Computed values

Crystal; System; Method; Remark; Result
(0001) surface of α-Al₂O₃, hydroxylated with 15.3 bridging OH per nm²; "reaction O-SiH3* + H2O → O-SiH2(OH)* + H2 (co-reactant's ligand exchange; following O-H* + SiH3(NiPr2) → O-SiH3* + HNiPr2; the grafted Si is bonded to one O of the surface), in-plane supercell area of 1.37 nm²"; transition-state theory on r²SCAN+rVV10; this method missed its lab check on barriers; "base-10 logarithm of the forward reaction rate (s⁻¹ per vacant site) for the gaseous reactant at 1 Torr and 100 °C -11.1; base-10 logarithm of the forward reaction rate (s⁻¹ per vacant site) for the gaseous reactant at 1 Torr and 200 °C -8.6; base-10 logarithm of the forward reaction rate (s⁻¹ per vacant site) for the gaseous reactant at 1 Torr and 300 °C -6.9; base-10 logarithm of the forward reaction rate (s⁻¹ per vacant site) for the gaseous reactant at 1 Torr and 400 °C -5.7; log10 surface reaction rate constant (s⁻¹, from the adsorbed state, 100 °C) -9.3; log10 surface reaction rate constant (s⁻¹, from the adsorbed state, 200 °C) -5.0"
diamond(001) (2×1), H-covered apart from the site; reaction H(g) + CH3* → CH4(g) (abstraction by a radical) at a surface C atom, H bonded to a neighbouring C, A = 1.01 nm² per cell; transition-state theory on r²SCAN+rVV10; this method missed its lab check on barriers; "log₁₀ of the rate of crossing the barrier from the gas, per free site, in s⁻¹, at p = 1 Torr and T = 700 °C -0.4; log₁₀ of the rate of crossing the barrier from the gas, per free site, in s⁻¹, at p = 1 Torr and T = 900 °C 0.7; log₁₀ of the rate of crossing the barrier from the gas, per free site, in s⁻¹, at p = 1 Torr and T = 1100 °C 1.4"